According to HSE06 with r2SCAN's spin-orbit shift, 1L-ZrSeS/1L-W0.75Mo0.25Se2 has a theoretical bandgap of the bottom layer of 1.74 eV and a theoretical bandgap of the top layer of 1.38 eV.
According to HSE06 with r2SCAN's spin-orbit shift, 1L-SnS2/1L-MoTe2 (remark: unreliable, as it has next to no gap) has a theoretical bandgap of the bottom layer of 1.37 eV and a theoretical bandgap of the top layer of 2.46 eV.
According to HSE06 with r2SCAN's spin-orbit shift, 1L-ZrSSe/1L-WS2 has a theoretical bandgap of the bottom layer of 2.04 eV and a theoretical bandgap of the top layer of 1.38 eV.
At the HSE06 with r2SCAN's spin-orbit shift level, 1L-BiTeBr/1L-MoSi2N4 shows a theoretical bandgap of the bottom layer of 2.40 eV and a theoretical bandgap of the top layer of 1.41 eV.
According to HSE06 with r2SCAN's spin-orbit shift, BiI3 on WSi2N4 has a theoretical bandgap of the bottom layer of 2.73 eV and a theoretical bandgap of the top layer of 2.16 eV.
According to HSE06 with r2SCAN's spin-orbit shift, 1L-SnSe/1L-MgAl2S4 has a theoretical bandgap of the bottom layer of 3.02 eV and a theoretical bandgap of the top layer of 1.51 eV.